{"formula": "InGaZnO4 in the amorphous phase", "case": "Ga atom (neighbours O at 1.81, 1.84, 1.85 and 1.90 Å; nearest metal Zn at 3.05 Å; 3.14 Å from the defect) at interstitial H (charge 0; as H on metal; nearest metals Zn at 1.7 Å, In at 2.2 Å, Ga at 2.7 Å, Ga at 3.1 Å and Ga at 3.2 Å)", "xc": "HSE06 on r2SCAN geometries", "remark": "a learned potential made the glass; the structure isn't a minimum in HSE06; this form is never the stable one in HSE06", "l = 0 component of the spin population in the atom's PAW augmentation sphere [electrons]": -0.002, "p-orbital spin population in the atom's PAW sphere [electrons]": -0.003, "atomic d spin population ρd within the PAW radius [electrons]": 0.001}